Computed values

We ran TASK on Be₂F₅Rb (space group C2) and found that its calculated widest gap near the Fermi level is 11.13 eV and its calculated gap between filled and empty levels is 11.13 eV.
We ran DD-RSH-CAM on N_{O} (3-fold site) in BaNiO₈Se₂ (space group R3̄) (1 out of 32) and found that its calculated widest gap near the Fermi level is 5.196 eV, its calculated gap between filled and empty levels is 5.196 eV, its net spin moment of the cell is 9 μB and its largest spin moment on one atom is 1.867 μB.